When a shorted capacitor of wurtzite Al0.67Sc0.33N (0001) between Mo(110) electrodes (8 cation planes thick, ordered alloy with zigzag chains of the rarer cation, bcc Mo strained to fit the film, single domain, with Ga in place of all the outermost cations at its top interface) is calculated with RPBE on r2SCAN+rVV10 geometries (remark: not checked against measurements; an interface reacted; such voltages were far off in lab checks, mostly with the wrong sign), the (φn^top − φn^bottom)/e at zero displacement field is 0.10 V.